amorphous InGaZnO4 (cooled at 3 K/ps), O atom (bonded to 1 In, 1 Ga and 1 Zn; 3.28 Å from the defect) at an O vacancy holding one H (charge +1; as H on metal; the missing O was bonded to 2 In, 1 Ga and 1 Zn; nearest metals In at 2.1 Å, Zn at 2.2 Å, Ga at 2.2 Å, In at 2.8 Å and Ga at 3.3 Å) | r2SCAN (remark: not checked against measurements; a learned potential made the glass; includes a lasting rearrangement of the glass; without the cell's charged background, about 0.2 eV higher per unit of positive charge; with the core hole its sign may differ) | initial-state O 1s binding-energy shift (relative to its element's mean in the defect-free film) -0.38 eV | initial-state O 1s binding-energy shift (relative to the same atom without the defect) -0.13 eV